Computed values

According to PBEsol on HSE06 geometries, the Hf_{Al}–Ca_{Al} complex in α-Al2O3 (R-3c) (charge -1, spin 1/2, about C3 symmetry, nucleus: Al with 6 O at 1.84 to 2.01 Å, 3.52 Å from the atom with the most spin, mean of 3 alike) has a quadrupole coupling constant C_Q(²⁷Al) of -4.09 MHz and a ∫(ρ↑ − ρ↓) dV over the atom's Voronoi cell of 0.001 electrons.
At the DD-PBE0 on HSE06 geometries level, the Zr_{Al}–Mg_{Al} complex in wurtzite AlN (P6_3mc) (charge -1, spin 1/2, about Cs symmetry, nucleus: Al with 4 N at 1.83 to 1.90 Å, 3.13 Å from the atom with the most spin, mean of 2 alike) shows a quadrupole coupling constant C_Q(²⁷Al) of 3.60 MHz and a ∫(ρ↑ − ρ↓) dV over the atom's Voronoi cell of 0.008 electrons.